| Crystal | Case | Method | Remark | ¹⁷O quadrupolar coupling constant C_Q [MHz] |
|---|---|---|---|---|
| reduced-density amorphous InGaZnO₄ (ρ = 5.24 g cm⁻³) | O atom (bonded to 1 Ga and 2 Zn at 1.81 to 1.93 Å), pristine structure from quench run 1 | LAK on r2SCAN geometries | such values missed their lab check; a learned potential made the glass | 5.53 |